Computed values

formula, case, functional, remark, ground-state Bader charge of Ir [e], q_Bader(Ir) with the core hole (hole charge included) [e]
adsorbate-free Ir(111), "surface Ir atom (bonded to 9 Ir, and to As of the adsorbate; 0.1 Å above the adsorbate-free surface's top heavy atom) beside reacted AsH3 (split into As (on Ir) and 3 × H (on Ir)), coverage 0.98 per nm²", r2SCAN on r2SCAN+rVV10 geometries, other products may be lower, -0.14, -0.29